Computed values

Formula  Symmetry  System  Method  Remark  Result
Cu₂HgSiS₃Se  Cm, no. 8  (010)-oriented surface, 7.8 Å thick film  PBEsol  -  EA 4.4 eV
CdZnTe₂  Pmc2₁, no. 26  -  HSE12  -  calculated band gap 2.1 eV
Rh₂PdZn₃  P4/mmm, no. 123  -  PBEsol  -  N(E) within ~0.2 eV of E_F 0.419 states/eV per atom; Voigt–Reuss–Hill shear modulus 77.61 GPa; VRH-averaged elastic modulus E 204.8 GPa; stiffness matrix element C11 250.2 GPa; stiffness matrix element C12 160.0 GPa; stiffness matrix element C13 156.1 GPa
blue gold (AuIn₂)  -  Mg incorporated on the Au sublattice (Mg_Au), substitution level 1/8  MS-PBEl  -  N(E) within ~0.4 eV of E_F 0.340 states/eV per atom
NiBiSe  P213  (001) surface, 9.2 Å film  HISS  -  N(E) within ~0.2 eV of E_F 0.316 states/eV per atom
CrVO4-type PVO4  Cmcm  neutral P-on-V antisite, 36-atom cell  HSE06  not the ground state  calculated largest energy gap near the Fermi level 2.814 eV; calculated energy of the lowest unoccupied state relative to the highest occupied state 2.814 eV; net spin magnetisation per cell 10 μB; maximum site-projected spin moment 1.664 μB
MoNi2Si2  P4/mbm  -  HISS  -  calculated band gap 0.0 eV
InBiTe₂  Cm, no. 8  -  MACE-MPA-0 (machine-learned potential)  -  stiffness matrix element C44 12.25 GPa; Poisson's ratio (Hill) 0.296; polycrystalline P-wave velocity 2.496 km/s; speed of sound (shear waves, polycrystal) 1.343 km/s; Debye temperature (elastic) 135.5 K